Computed values

r2SCAN gives monoclinic Pd2In [C2/m, #12] a Debye temperature derived from elastic moduli of 279.4 K.
r2SCAN0 gives HgWO4 [Cmcm] a calculated E_g of 3.34 eV.
PET-MAD-S 1.6 (machine-learned potential) gives Hg4Se3Te [R3m] a Voigt–Reuss–Hill shear modulus of 12.80 GPa, an E_Hill of 34.97 GPa, an elastic stiffness c11 of 65.53 GPa, an elastic stiffness c12 of 34.78 GPa, an elastic stiffness c13 of 30.03 GPa and an elastic stiffness c33 of 71.55 GPa.
HSE06 gives FeSc2Si2 [Immm] a D(E) averaged from about 0.2 eV below to about 0.2 eV above E_F of 0.209 states/eV per atom.
LDA predicts that CrO2 [R3m] (on the lattice of MoO2) has a D(E) averaged from about 0.2 eV below to about 0.2 eV above E_F of 0.316 states/eV per atom and a mean Fermi speed of 2.279 10⁵ m/s.
LDA predicts that TiMnCoSn [F-43m] has a mean atomic volume of 13.1 Å^3/atom.
HSE06 predicts that orthorhombic NbCu2CoAl2 [Pmma, #51] (+1% uniaxial strain along [010]) has a calculated E_g of 0.00 eV.
BEEF-vdW gives Pd7Cu [Fm-3m] a bulk modulus B of 142 GPa.
rigid-ion Morse (force field) gives monoclinic ZrTi3O8 [Pm, #6] (+2.4% uniaxial strain along [010]) an energy difference ΔE with respect to the unstrained lattice of 6.157 meV/atom and a σ (uniaxial, tension positive) of 6.786 GPa.
PET-MAD-S 1.6+D3(BJ) (machine-learned potential) gives triclinic C6H5IN2 [P-1, #2] (remark: without LO-TO splitting) a highest Γ-point phonon frequency of 3208 cm^-1.
Measurements on Al2O3 (corundum, R-3c) find a bulk modulus of 254 GPa (polycrystal, 298 K). HSE06 gives Al2O3 [P63/mmc] a bulk modulus B of 236 GPa.
SevenNet-0 (machine-learned potential) predicts that Ti2V3Mo [R-3m] (remark: doubtful: it relaxed to a cell whose proportions differ from the given one's by over 8%; without LO-TO splitting) has a highest Γ-point phonon frequency of 197 cm^-1.
r2SCAN gives Ca4AgO5 [I4/m] a lattice parameter a of 7.586 Å, a c-axis lattice parameter of 4.729 Å, a ρ of 4.249 g/cm³ and an avg. NN distance r_NN of 2.365 Å.
r2SCAN gives wurtz-kesterite Ag2ZnSiS4 (+1% uniaxial strain along [001]) a hole eff. mass (directional harmonic avg.) of 0.923 m0, an energy difference ΔE with respect to the unstrained lattice of 0.330 meV/atom and a σ (uniaxial, tension positive) of 0.546 GPa.
r2SCAN predicts that rhombohedral Pd3Ni3Ag2AuGa6 [R3, #146] has a mean atomic volume of 15.5 Å^3/atom.
PBEsol predicts that monoclinic Fe5Pt2 [C2/m, #12] (on the lattice of Fe5Co2) has a magnetic moment per atom of 1.63 Bohr magnetons per atom.